Calculated properties

formula	space group	system	method	remark	result
rhombohedral bismuth selenide	-	Ir substitutional on Bi, using elemental reference phases for the atomic chemical potentials	hybrid DFT (HSE06)	a hybrid suits this metal reservoir poorly; not checked against measurements	formation energy ΔE<sub>f</sub> with the Fermi level at the center of the bandgap 0.61 eV; stable charge state q at midgap E<sub>F</sub> 0.00 e; defect formation energy ΔH<sub>D</sub>,q (q = 0, E<sub>F</sub> = E<sub>V</sub>) 0.61 eV
InAl<sub>3</sub>As<sub>4</sub>	#215	Cl substitutional on As, ordered compound, μ<sub>i</sub> set to the pure elements	rev-vdW-DF2 with HSE06 band edges	not checked against measurements	formation energy ΔE<sub>f</sub> with the Fermi level at the center of the bandgap 0.77 eV; stable charge state q at midgap E<sub>F</sub> 2 e